First-principles data

compound, symmetry, functional, result
monoclinic SnCaSiS4, P21/m, r2SCAN+SOC, spin splitting ΔEVB 0.00 meV; valence-band linear Rashba/Dresselhaus spin-splitting coefficient 0.00 eV Å; conduction-band spin splitting 0.00 meV; conduction-band spin-splitting coefficient α 0.00 eV Å
C5H5O2N3, P21/m, r2SCAN+SOC, spin splitting ΔEVB 0.00 meV; valence-band linear Rashba/Dresselhaus spin-splitting coefficient 0.00 eV Å; conduction-band spin splitting 0.00 meV; conduction-band spin-splitting coefficient α 0.00 eV Å
tetragonal CrK4O5, I4, r2SCAN+SOC, spin splitting ΔEVB 2 meV; conduction-band spin splitting 2 meV
orthorhombic ordered ZnI0.5Cl1.5, Pmm2, r2SCAN+SOC, spin splitting ΔEVB 0.00 meV; valence-band linear Rashba/Dresselhaus spin-splitting coefficient 0.07 eV Å; conduction-band spin splitting 0.00 meV; conduction-band spin-splitting coefficient α 0.09 eV Å
triclinic C9H11N3O3S2, P-1, r2SCAN+SOC, spin splitting ΔEVB 0.00 meV; valence-band linear Rashba/Dresselhaus spin-splitting coefficient 0.00 eV Å; conduction-band spin splitting 0.00 meV; conduction-band spin-splitting coefficient α 0.00 eV Å
monoclinic AgSrSbSe3, P21/m, r2SCAN+SOC, spin splitting ΔEVB 0.00 meV; valence-band linear Rashba/Dresselhaus spin-splitting coefficient 0.00 eV Å; conduction-band spin splitting 0.00 meV; conduction-band spin-splitting coefficient α 0.00 eV Å
tetragonal In2Ba3O5F2, I4/mmm, r2SCAN+SOC, spin splitting ΔEVB 0.00 meV; valence-band linear Rashba/Dresselhaus spin-splitting coefficient 0.00 eV Å; conduction-band spin splitting 0.00 meV; conduction-band spin-splitting coefficient α 0.00 eV Å
monoclinic LaBSe3, P21/c, r2SCAN+SOC, spin splitting ΔEVB 0.00 meV; valence-band linear Rashba/Dresselhaus spin-splitting coefficient 0.00 eV Å; conduction-band spin splitting 0.00 meV; conduction-band spin-splitting coefficient α 0.00 eV Å